Computed values

* α-quartz SiO2(0001) with 9.7 geminal silanols per nm², etch step (*O)2SiF2 + HBr(g) → (*O)SiBrF2 + *OH (HBr breaking the Si-O back bond), 1.44 nm² cell: transition-state theory on HSE06-D3(BJ)//r2SCAN+rVV10 with a ωB97M-V cluster correction (remark: r2SCAN+rVV10 missed its lab check on barriers) log10 of the reaction rate per free site in s⁻¹ from the gas phase at 1 Torr and 25 °C -22.5, log10 of the reaction rate per free site in s⁻¹ from the gas phase at 1 Torr and 250 °C -12.2, log10 of the reaction rate per free site in s⁻¹ from the gas phase at 1 Torr and 600 °C -6.6, log10 of the rate constant in s⁻¹ for reaction from the adsorbed state at 25 °C -20.4, log10 of the rate constant in s⁻¹ for reaction from the adsorbed state at 250 °C -6.7, log10 of the rate constant in s⁻¹ for reaction from the adsorbed state at 600 °C 0.6